According to GGA-PBE, ZrRuPBr [Pmm2] (remark: doubtful) has an average DOS within approximately ±0.2 eV of the Fermi level of 0.307 states/eV per atom.

At the r²SCAN+SOC level, Lu8Te [P-62m] (-2% uniaxial strain along [11-20]) shows an average DOS within approximately ±0.2 eV of the Fermi level of 0.837 states/eV per atom.

At the r²SCAN+D3(BJ) level, Al2B2N3As [P3m1] shows an average DOS within approximately ±0.2 eV of the Fermi level of 0.070 states/eV per atom.

At the LDA level, Ta2GaAl [Pmmm] shows an average DOS within approximately ±0.2 eV of the Fermi level of 0.394 states/eV per atom and a Fermi velocity averaged over the Fermi surface of 5.635 10⁵ m/s.